First-principles data

Formula & Case & Method & Remark & Adsorption free energy in the harmonic approximation at 200 °C and 10 Pa [eV] & Adsorption free energy in the harmonic approximation at 300 °C and 10 Pa [eV] & Adsorption free energy in the harmonic approximation at 400 °C and 10 Pa [eV] \\
\hline
surface species SiCl3N(C(CH3)(NCH3))(CH3) on mixed-terminated (Co/Si) CoSi2(110) & - & optB88-vdW//rev-vdW-DF2 & the same calculation in rev-vdW-DF2 missed its lab check on binding energies; a lower, chelated state may have been missed & 0.65 & 0.95 & 1.26 \\
Al(CH3CH(CH2)CH3)2(Me-amd) adsorbed on Al-terminated Ni2Al3(10-11) & Me-amd: N,N'-dimethylacetamidinate & optB88-vdW//rev-vdW-DF2 & the same calculation in rev-vdW-DF2 missed its lab check on binding energies & -0.79 & -0.43 & -0.06 \\
Al(Me-amd)Cl2 adsorbed on Al/Cu-terminated η2-CuAl(001) (axes b < c < a) & Me-amd: N,N'-dimethylacetamidinate & optB88-vdW//rev-vdW-DF2 & the same calculation in rev-vdW-DF2 missed its lab check on binding energies & -0.58 & -0.26 & 0.06 \\
SiHBr3 adsorbed on Si-terminated ZrSi2(021) (axes c < a < b) & - & optB88-vdW//rev-vdW-DF2 & the same calculation in rev-vdW-DF2 missed its lab check on binding energies & 0.68 & 0.93 & 1.18 \\